Simulation summary

Crystal, Symmetry, Theory, Result
Li2In2TeSe3, "C2, No. 5", r²SCAN+rVV10, dNN(Li–Se) 2.53 Å; dNN(In–Se) 2.60 Å; dNN(Li–Te) 2.74 Å
La4Mo2O11, P42/n, r²SCAN+U, energy above hull (E_hull) 10 meV/atom; density 6.39 g/cm^3